Simulation summary

Crystal & Space group & Case & Theory & Result \\
\hline
AgPdLa$_2$Ge$_2$ & P$\bar{6}$m2, No. 187 & (11$\bar{2}$0) surface, 11.0 Å thick & r2SCAN meta-GGA & N(E) within ~0.2 eV of E$_F$ 0.679 states/eV per atom \\
ordered W$_{1.5}$Mo$_{0.5}$Cr & P4/mmm, No. 123 & - & BLYP & N(E) within ~0.2 eV of E$_F$ 0.558 states/eV per atom \\
Sc$_2$SbTe & R3m, No. 160 & (11$\bar{2}$0) surface, 8.1 Å thick & r2SCAN meta-GGA & N(E) within ~0.2 eV of E$_F$ 0.596 states/eV per atom \\
Pt$_2$Fe & - & thin (10$\bar{1}$0)-oriented layer, approximately 15 Å thick, with Mn on the outermost Fe sites & r2SCAN meta-GGA & N(E) within ~0.2 eV of E$_F$ 0.542 states/eV per atom; spin polarization around the Fermi energy -24.91 %; maximum local spin moment 4.211 μB \\